According to DFT-r2SCAN, iridium gallium germanide (IrGaGe) (F-43m, #216) (remark: without LO-TO splitting) has an ω_max(Γ) of 173 cm⁻¹.
At the DFT-r2SCAN level, Lu5In (P4/mmm) shows an average volume per atom of 28 Å³ per atom.
According to DFT-r2SCAN, GaBP2 (R3m) (+2% biaxial strain in the (0001) plane) has an average volume per atom of 16 Å³ per atom.
At the DFT (LDA) level, Al2 Cu2 S1 Se3 (C2, #5) (remark: without LO-TO splitting) shows an ω_max(Γ) of 426 cm⁻¹.
According to DFT-r2SCAN, intermetallic CaMn2Bi2 (I4/mmm, #139) (at 0.5 GPa) has a net spin moment of 0.0 μB/atom.
According to DFT-r2SCAN, intermetallic MgPtPd2 (P4/mmm, #123) (ε_biax = +2% in the (001) plane) has a lattice strain perpendicular to the (001) planes of -2.823 %.
According to r2SCAN+rVV10, platinum silicide (Pt2Si) (P-62m, #189) has an electronic DOS in a window of about ±0.2 eV centered on the Fermi energy of 0.181 states/eV per atom.
According to DFT-r2SCAN, intermetallic MnFe3 (Pm-3n, #223) has an electronic DOS in a window of about ±0.4 eV centered on the Fermi energy of 0.844 states/eV per atom, a spin polarization near the Fermi level of -44.98 %, a maximum zone-centre phonon frequency ω_max of the modelled cell of 362.0 cm⁻¹ and a maximum atom-resolved spin moment of 3.322 Bohr magnetons.
At the SG4 level, Cs2BaMgI2Br4 (I4/mmm) shows an average electron effective mass of 0.31 mₑ.
According to DFT-HSE06, PdZn3N (Pm-3m) has a calculated bandgap of 0.0 eV.
At the DFT-r2SCAN level, Si3P4 (P31c) (remark: doubtful) shows a static dielectric constant κ of 14.
At the DFT-PBEsol level, intermetallic ZrV5W2 (I4/mmm, #139) (remark: without LO-TO splitting) shows an ω_max(Γ) of 280 cm⁻¹.